First-principles data

compound & space group & system & functional & result \\
\hline
Mg$_{3}$STe$_{2}$ & C2/m & - & PET-OMat-S (machine-learned potential) & elastic Debye temperature 319.8 K \\
Ga5As3Sb2 & Cm & neutral As vacancy (site 2 of 3), 30-atom cell & DFT (r2SCAN) & mean outward shift of the defect site's first shell of neighbours -0.259 Å; largest shift of a host atom 0.405 Å \\